Computed values

According to PBEsol, Pb$_{3}$CdTe$_{4}$ (space group Cmmm) has a heat of formation of -0.3 eV/atom.
According to r2SCAN+D3(BJ), Ca4AlGa3As4O4 (space group Cm) (remark: doubtful: it includes the strain energy of another functional's geometry) has a heat of formation of -1.9 eV/atom.
At the PBEsol level, La$_{3}$Cu (space group Pnma) shows a heat of formation of 0.0 eV/atom.
According to r2SCAN, ordered Zr$_{2}$N$_{2}$Te$_{0.25}$Se$_{0.75}$ (space group Imm2) has a heat of formation of -1.9 eV/atom.
According to rMS-RPBEl, ZrTiN (space group C2/m) (remark: doubtful: it includes the strain energy of another functional's geometry) has a heat of formation of -1.2 eV/atom.
At the PBEsol level, Ca$_{3}$CuN$_{2}$O (space group P4/mmm) shows a heat of formation of -1.3 eV/atom.
According to PBEsol, Sc$_{3}$VIr$_{12}$ (space group Im$\bar{3}$m) has a heat of formation of -0.6 eV/atom.
At the r2SCAN level, ordered Sc$_{0.75}$In$_{0.25}$N (space group C2/c) shows a heat of formation of -1.6 eV/atom.
According to MACE-MPA-0 (machine-learned potential), Y$_{3}$PtIn$_{3}$Sn$_{2}$ (space group P$\bar{6}$2m) has a heat of formation of -0.7 eV/atom.
At the PBEsol level, LaY$_{5}$Sb$_{6}$ (space group C2/m) shows a heat of formation of -1.2 eV/atom.
At the r2SCAN+D3(BJ) level, ordered Sn$_{0.8}$Ge$_{0.2}$S$_{0.2}$Se$_{1.8}$ (space group Cm) shows a heat of formation of -0.4 eV/atom.
At the r2SCAN level, Sr$_{5}$CaSSe$_{3}$Te$_{2}$ (space group Cm) shows a heat of formation of -2.2 eV/atom.
According to r2SCAN+rVV10, CaMgGe$_{4}$O$_{10}$ (space group Pmc2$_{1}$) (remark: doubtful: it includes the strain energy of another functional's geometry) has a heat of formation of -2.3 eV/atom.
At the PET-OMat-S (machine-learned potential) level, HfZrTaTe$_{2}$Se$_{4}$ (space group Cm) (remark: doubtful: it includes the strain energy of another functional's geometry) shows a heat of formation of -1.0 eV/atom.
According to PBEsol, TiNb$_{3}$CN$_{3}$ (space group R3m) has a heat of formation of -1.3 eV/atom.
At the r2SCAN level, CsMoTeO$_{6}$ (space group P312) shows a heat of formation of -1.7 eV/atom.
According to HSE06, Mg$_{3}$La$_{3}$Ir$_{2}$Au (space group P$\bar{6}$2m) (remark: doubtful: it includes the strain energy of another functional's geometry) has a heat of formation of -0.7 eV/atom.
According to MS2, ordered CaHf$_{1.5}$Zr$_{0.5}$Ir$_{2}$ (space group C222) (remark: doubtful: it includes the strain energy of another functional's geometry) has a heat of formation of -0.7 eV/atom.
According to vdW-DF-C09, Ta$_{2}$NbAg$_{6}$ (space group R$\bar{3}$m) (remark: doubtful: it includes the strain energy of another functional's geometry) has a heat of formation of 0.3 eV/atom.
At the LDA level, MnPtSe$_{3}$S (space group Pm) (remark: doubtful: it includes the strain energy of another functional's geometry) shows a heat of formation of -0.4 eV/atom.
According to HSE06, LaY$_{5}$Sb$_{3}$As$_{3}$ (space group Cm) (remark: doubtful: it includes the strain energy of another functional's geometry) has a heat of formation of -1.6 eV/atom.
According to BLYP, SnSi$_{2}$Ge$_{6}$C (space group Cm) (remark: doubtful: it includes the strain energy of another functional's geometry) has a heat of formation of 0.3 eV/atom.
At the MACE-MPA-0 (machine-learned potential) level, Zn$_{7}$S$_{3}$Se$_{4}$ (space group Imm2) shows a heat of formation of -0.8 eV/atom.
According to PBEsol, Cd4HgS4Se (space group Imm2) has a heat of formation of -0.5 eV/atom.
According to LDA, RuAsTe (space group P2$_{1}$/c) (remark: doubtful: it includes the strain energy of another functional's geometry) has a heat of formation of -0.4 eV/atom.
According to HSE06, ScGa$_{2}$N$_{3}$ (space group Cmc2$_{1}$) has a heat of formation of -0.9 eV/atom.
At the MACE-MPA-0 (machine-learned potential) level, CaAuIn$_{2}$ (space group Cmcm) shows a heat of formation of -0.5 eV/atom.
At the r2SCAN+rVV10+SOC level, an atomically thin sheet of NbPo$_{2}$H (space group R3m) (1-layer-thick film) (remark: doubtful: it includes the strain energy of another functional's geometry) shows a heat of formation of -0.2 eV/atom.
At the PBEsol level, Pd2Sn (space group P-62m) shows a heat of formation of -0.6 eV/atom.
At the HSE06 level, MgNi6P4 (space group P-6m2) (remark: doubtful: it includes the strain energy of another functional's geometry) shows a heat of formation of -0.6 eV/atom.
At the PET-OMat-S (machine-learned potential) level, Y3Sb2S (space group P-3m1) shows a heat of formation of -1.4 eV/atom.
At the r2SCAN level, Ag2Cu4AsPS8 (space group Pm) shows a heat of formation of -0.3 eV/atom.